[r²SCAN+rVV10] low-cristobalite SiO2(101) (NH2 coverage: 4.9 nm⁻²), band of the Si-N stretch of NH2 bonded to Si (mixed with the motion of the slab's own bonds; 7 modes per cell), 1.6 nm² surface cell (remark: one of several forms of this termination): mean length of the stretching bonds = 1.707 Å, Cartesian force constant between the bond's two atoms (along the bond) = 22.6 eV/Å², share of the named motion in the band = 69 %
[harmonic transition-state theory on r²SCAN+rVV10//rev-vdW-DF2] Mo(CO)3* → Mo(CO)2* + CO* on Mo(110) (remark: the same calculation in rev-vdW-DF2 missed its lab check on barriers): log10 of the forward rate constant in s⁻¹ (200 °C) = 8.4, log10 of the forward rate constant in s⁻¹ (300 °C) = 9.3, log10 of the forward rate constant in s⁻¹ (400 °C) = 9.9, log10 of the backward rate constant in s⁻¹ (300 °C, per site at unit coverages) = 12.2